First-principles data

Formula	Symmetry	Method	Remark	Result
C5 Ta4 V1	C2/m	MACE-MPA-0 (machine-learned potential)	-	GH 202.2 GPa; modulus of elasticity (Hill average) 507.1 GPa; polycrystalline Poisson's ratio ν (Hill average) 0.254; aggregate compressional wave velocity VP 6.918 km/s; transverse acoustic velocity vT in polycrystalline form 3.972 km/s; Debye temperature from elastic constants 593.9 K
Li4 Nb1 O8 Zn3	R-3m	SevenNet-l3i5 (machine-learned potential)	without LO-TO splitting	maximum zone-center phonon frequency (no LO-TO splitting) 631 cm^-1